Calculated properties

## wet acid-etch step in which aqueous H3O⁺ hydrolyses the Si-O bond of Si(C2H5)(CH3)2-OSiH3 (silylated oxide or low-k film cluster model), 3 extra explicit H2O, [etchant] = 1 M, direct route, no adduct
r2SCAN-D4/SMD//B3LYP-D4 results
remark: this method missed its lab check; probably too high, as the hydronium must stay beside the bond
Gibbs free energy barrier at 25 °C (largest rise from the reactants or any preceding minimum): 106.1 kJ/mol
log10 of the per-bond transition state theory rate in s⁻¹ at 25 °C in 1 M etchant: -5.8

## reaction SiF3-OHf(OH)3 + H2O (aqueous Si–O cleavage, Hf silicate cluster model), 3 additional explicit water molecules, pure water, associative mechanism
ωB97M-V/SMD//B3LYP-D4 results
remark: this method missed its lab check; the change with temperature is unreliable; the metal has fewer neighbors than in many solids, so may react far more easily than its film; the metal may hold too few waters; forms with a further bridge, which can be much lower, were left out
Gibbs free energy barrier at 80 °C (largest rise from the reactants or any preceding minimum): 46.2 kJ/mol
log₁₀(k_TST/s⁻¹) per bond (pure H₂O, 80 °C): 6.0
Gibbs free energy barrier at 160 °C (largest rise from the reactants or any preceding minimum): 47.7 kJ/mol
log₁₀(k_TST/s⁻¹) per bond (pure H₂O, 160 °C): 7.2

## InGaZnO4 (IGZO), O knock-on, layered, Ga/Zn-ordered structure, axes b < a < c, bonded to 3 In and 1 Zn, 182-atom cell at 0 K, kicked along [0.04 1 0.49], 31° from pointing at a bonded neighbour, on a line that passes 1.1 Å from the O atom 2.6 Å ahead, one trajectory after a recoil of 20.6 eV
r2SCAN molecular dynamics results
remark: may be off, as a trajectory didn't conserve energy well
time of maximum E_pot: 94.8 fs
recoil atom displacement at peak potential energy: 3.91 Å
minimum Ga–Ga distance reached in the cell: 2.77 Å
d_min(Ga–In) reached in the cell: 3.20 Å
d_min(Ga–O) reached in the cell: 1.66 Å
d_min(Ga–Zn) reached in the cell: 2.75 Å

## a shorted capacitor of wurtzite Al0.86B0.14N (0001) between N-ended TaN(111) electrodes, 8 cation planes thick, ordered alloy with zigzag chains of the rarer cation, rock-salt TaN strained to fit the film, single domain, planes counted from the interface that the polarization points away from
r2SCAN+rVV10 results
remark: not checked against measurements; an electrode reconstructed; an interface reacted
out-of-plane component of the cation–anion relative polar displacement for cation layer 7: 0.57 Å
out-of-plane component of the cation–anion relative polar displacement for cation layer 8: 0.60 Å

## wurtzite gallium nitride (P6_3mc), vacancy-Sn pair (V_Ga–Sn_Ga), ground-state configuration in each charge state
HSE06 results
remark: not checked against measurements
lowest of the three principal elastic dipole components, charge -1, Fermi level pinned to the VBM (positive = lattice dilation): 8.3 eV
median eigenvalue of Pij for q = -1 and EF = Ev (positive = lattice expansion): 10.1 eV
largest principal elastic dipole component, q = -1, Fermi level referenced to and set at the VBM (positive sign for lattice dilation): 12.6 eV

## ScF3(100) at its fivefold site, reaction Sc(SCH3)3* → Sc vacancy + Sc(SCH3)3(g) at a top Sc atom (originally bonded to 5 F), 1.62 nm² cell
rev-vdW-DF2//r2SCAN+rVV10 results
remark: not checked against measurements; a state may be metastable; includes a rearrangement of the surface; the vacancy's form may be peculiar to r2SCAN+rVV10
energy to desorb the etch product: 5.32 eV

## α-quartz SiO2 (P3221), Zr on Si's site next to interstitial Cu, charge 0, spin 1/2, about C1 symmetry, nucleus: Zr with 4 O at 1.93 to 2.00 Å and 1 Cu at 2.61 Å, part of the defect, 2.61 Å from the atom with the most spin
DD-PBE0 on HSE06 geometries results
remark: hardly checked against measurements for such a metal; this charge is never the stable one; the isotropic part is numerically unsure by about 3 MHz; the isotropic part lacks core polarization
isotropic hyperfine parameter a for zirconium-91: -172 MHz

## amorphous In-Ga-Zn oxide (In:Ga:Zn = 3:2:1), O atom (bonded to 3 In and 1 Zn; 3.15 Å from the defect) at an O vacancy (charge +2; the missing O was bonded to 2 In, 1 Ga and 1 Zn; nearest metals In at 2.3 Å, In at 2.3 Å, Ga at 2.3 Å, Zn at 2.4 Å and Ga at 3.6 Å)
LAK on r2SCAN geometries results
remark: such values missed their lab check; a learned potential made the glass; includes a lasting rearrangement of the glass
¹⁷O quadrupole coupling constant (C_Q): -4.13 MHz

## HfC (Fm-3m), Pt migration by the interstitial mechanism
PBEsol on r2SCAN geometries results
remark: not checked against measurements
Em (3D): 2.79 eV
solution energy at the highest saddle point, relative to bulk Pt: 9.69 eV
true interstitial energy above the ground-state configuration on a host lattice site: 2.36 eV
diffusion barrier between interstitial sites, excluding paths that rest on a host atom's site: 0.45 eV

## AB thermal ALD cycle for Ni on Ni(111) with A = Ni(Me-amd)2 and B = CH3CH2OH, doses: 10 Pa for 2 s then 100 Pa for 10 s, with 5 s purges, Me-amd: N,N'-dimethylacetamidinate
a mean-field microkinetic model on optB88-vdW//rev-vdW-DF2 (worse than guessing on published processes) results
remark: this model missed its lab check; the model has no sink for the precursor's carbon, so any that stays limits growth; no growth of Ni, with solid C favoured; that may be false, as this functional puts deposition too far uphill
net Ni growth per cycle at 100 °C: 0.00 atoms/nm²
net Ni growth per cycle at 200 °C: 0.00 atoms/nm²
net Ni growth per cycle at 300 °C: 0.0050 atoms/nm²
net Ni growth per cycle at 400 °C: 0.023 atoms/nm²

## a-InGaZnO (In:Ga:Zn = 2:1:1), O atom (of those within 4 Å) whose 1s level changes most at an O vacancy (charge 0)
LAK with a full core hole on r2SCAN geometries results
remark: such values missed their lab check; a learned potential made the glass; some sites may ionize in a larger cell; some sites include a lasting rearrangement of the glass
O K-edge onset (σ = 0.25 Mb, 1 eV broadening, calibrated to expt. ZnO peak, avg. of 33 sites): 531.36 eV
min E_onset of the O K edge (33 sites, σ_abs = 0.25 Mb, broadening 1 eV, aligned to exp. ZnO peak): 530.45 eV
O K-edge onset (σ = 0.25 Mb, 1 eV broadening, calibrated to expt. ZnO peak, max. of 33 sites): 532.21 eV
SD (1σ) of the O K-edge XANES onset energy over 33 sites: 0.39 eV
⟨E_onset⟩ of O K-edge XAS over the 4 sites bound to 2 In and 1 Ga (σ = 0.25 Mb, 1 eV smearing, energy scale set by the measured ZnO peak): 531.71 eV
O K-edge XAS onset energy averaged over the 6 sites coordinated by 2 In, 1 Ga and 1 Zn (at a cross section of 0.25 Mb, broadened by 1 eV, aligned to the experimental ZnO peak): 531.65 eV

## the reaction Si3H8* → SiH3SiHSiH3* + H* on Si-terminated Mo3Si(110) precovered with 3.7 N(CH3)2 per nm², 1.35 nm² cell
harmonic transition-state theory on r2SCAN+rVV10//rev-vdW-DF2 results
remark: the same calculation in rev-vdW-DF2 missed its lab check on clean surfaces' barriers; the layer rearranges into a higher form than its reference, and a lower one may exist; an adsorbate has partly split; the search may have missed a lower arrangement of the layer
lg(k_fwd/s⁻¹) at 200 °C: 13.0
lg(k_fwd/s⁻¹) at 300 °C: 13.1
lg(k_fwd/s⁻¹) at 400 °C: 13.1
log10 of the reverse rate constant in s⁻¹ at 300 °C, per site at unit coverages: 8.1

## (110) surface of CuCl, ligand transfer Cl* + Sn(acac)2 → acac* + SnCl(acac), which hands acac to a top Cu atom (originally bonded to 3 Cl), surface unit cell of 1.60 nm²
HSE06-D3(BJ)//r2SCAN+rVV10 results
remark: not checked against measurements; the whole slab distorted, so it may not be the real surface
adsorption energy E_ads prior to reaction, with negative values for exothermic adsorption: -1.42 eV
reaction energy before product desorption, relative to the separated reactants: -0.36 eV
reaction energy from the separated reactants to the separated products, in the surface's lowest form found: 0.31 eV

## 2H-tungsten diselenide (P6_3/mmc), vacancy-Re pair (V_Se–Re_W), 2H polytype, at the measured lattice, charge +1, atom: Re with 5 Se at 2.47 to 2.51 Å and 2 W at 3.07 Å, part of the defect
r2SCAN ΔSCF results
remark: such values missed their lab check, which had only other elements; the frozen core may make Re's shifts too large
initial-state contribution to the Re 4f core-level shift relative to substitutional Re on the W site in charge state +1: -0.07 eV

## the aqueous cleavage of the Si-Si bond of SiHF-Si on an edge of a ten-atom cage cut from silicon and capped with H, as on a (100) face (a cluster model of silicon) by HF with H3O⁺, 3 further explicit waters, etchant at 1 mol/L, its parts already together, associative path
ωB97M-V/SMD//B3LYP-D4 results
remark: this method missed its lab check; in ωB97M-V/SMD it lies below a neighboring minimum, so is no barrier from that side
Gibbs free energy difference ΔG at 25 °C of transition state 1 (Si-F formation accompanied by H transfer) with respect to the sum of the isolated reactants: 42.4 kJ/mol

## diffusion of subsurface F toward the Mo(100) surface, 10.1 F/nm² adlayer (8 per cell), initial state: weakest-bound atom at its most stable site up to 2.15 Å deep, final state: at its most stable surface site, others adsorbed throughout
BEEF-vdW on rescaled rev-vdW-DF2 geometries results
remark: not checked against measurements; a lower route may have been missed; the saddle leads to a state with another adatom moved
effective barrier for the overall process, ZPE not included: 0.00 eV

## the gas-phase ligand exchange Pt(MeCp)(CH3)3 + SiH(CH3)3 → PtH(MeCp)(CH3)2 + Si(CH3)4
transition-state theory with Eckart tunneling on PBE0-D3(BJ)//ωB97X-D3(BJ) results
remark: not checked against measurements; part of the path wasn't followed, so the barrier may be higher; a far lower saddle may exist; another path may be far faster
log10 rate constant (cm3 molecule-1 s-1, 100 °C, high-P limit): -39.9
log10 rate constant (cm3 molecule-1 s-1, 200 °C, high-P limit): -35.0
log10 rate constant (cm3 molecule-1 s-1, 300 °C, high-P limit): -31.7
log10 rate constant (cm3 molecule-1 s-1, 400 °C, high-P limit): -29.3

## orthorhombic Hf0.5Zr0.5O2 between W(001) electrodes, O atom (bonded to 2 Zr at 2.02 to 2.15 Å and 1 Hf at 2.29 Å; 2.1 Å from the defect's centre; 4.0 Å into the orthorhombic Hf0.5Zr0.5O2 from the electrode's outer plane that the polarization points towards) at an O vacancy (2.0 Å into the orthorhombic Hf0.5Zr0.5O2 from the electrode's outer plane that the polarization points towards) in a stack
PBEsol ΔSCF on r2SCAN geometries results
remark: atoms' shifts narrowly missed their lab check; one small model of the interface
O 1s chemical shift relative to the same atom in the absence of the defect: -0.09 eV
initial-state contribution to the O 1s core-level shift relative to the same atom without the defect: 0.14 eV
O 1s chemical shift due to final-state effects, relative to the same atom in the defect-free system: -0.23 eV

## clean GaP(110), neutral Zn atom on Ga's site, 1.25 nm² cell
r2SCAN+rVV10 results
average Zn–host bond length in the topmost atomic layer: 2.31 Å
mean Zn–host bond length with Zn one atomic layer below the topmost layer: 2.37 Å
mean Zn–host bond distance with Zn in the 3rd atomic layer: 2.35 Å
average Zn bond length to host neighbours, 4th atomic layer: 2.34 Å
average Zn–host bond length for Zn in the sixth atomic layer: 2.34 Å

## amorphous In-Zn mixed oxide with a molar In-to-Zn ratio of 2:1, O atom (neighbours In at 2.07 Å (which has 5 O), In at 2.12 Å (5 O), In at 2.16 Å (5 O)), no defects, quench #7, broadening = 1 eV, energy calibrated to expt. ZnO peak
LAK with a full core hole on r2SCAN geometries results
remark: such values missed their lab check; a learned potential made the glass
position of the 5th of 5 absorption peaks at the O K edge: 545.9 eV

## 2H-MoS2 (P63/mmc), Ta on Mo's site next to a vacancy of S, 2H polytype, at the measured lattice, charge -1, atom: Ta with 5 S at 2.41 to 2.43 Å and 2 Mo at 3.08 Å, part of the defect
PBEsol ΔSCF on r2SCAN geometries results
remark: such values missed their lab check, which had only other elements; the frozen core may make Ta's shifts 10 to 20% too large
Ta 4f core-level shift with respect to Ta_Mo in the -1 charge state: 0.06 eV

## wurtzite AlN (P63mc), Ga on Al's site next to Li on Al's site, charge -1, spin 1/2, about Cs symmetry, nucleus: N with 3 Al at 1.82 to 1.84 Å and 1 Li at 1.95 Å, 3.36 Å from the atom with the most spin
DD-PBE0 on HSE06 geometries results
isotropic hyperfine parameter A_iso of ¹⁴N: 1.57 MHz
¹⁴N anisotropic hyperfine constant b (A∥ = a + 2b): 1.24 MHz
¹⁴N quadrupole coupling constant e²qQ/h: -0.62 MHz
site spin magnetisation (Voronoi-cell integration): 0.022 electrons

## ZrO2:Nd (Pca2₁, 6.25% cation-site substitution, 1.56% of O sites vacant for charge balance), (111) film, in-plane biaxial strain +2%, a single quasi-random Zr30Nd2O63 configuration
LDA results
remark: not checked against measurements; 4f levels left out
theoretical VBM–CBM gap (counting any defect levels): 3.37 eV

## C (Fd-3m), Mg on C's site next to interstitial C, charge -1, spin 1/2, about Cs symmetry, nucleus: C with 4 C at 1.41 to 1.60 Å and 1 Mg at 2.31 Å, 1.41 Å from the atom with the most spin
HSE06 results
principal ¹³C hyperfine coupling constant of smallest magnitude: -25.8 MHz
¹³C hyperfine tensor eigenvalue with the second-largest absolute value: -27.4 MHz
¹³C hyperfine tensor eigenvalue with the largest absolute value: -29.7 MHz
core-polarization contribution to the ¹³C isotropic hyperfine coupling constant: 3.87 MHz